DFT results

r²SCAN+D3(BJ) run on S2 Ta1 (space group R3̄m), -2.4% biaxial strain in the (0001) plane, other dimensions held finished: mean NN distance = 2.449 Å, minimum first-shell distance around S = 2.449 Å, d_max from S to its first coordination shell = 2.449 Å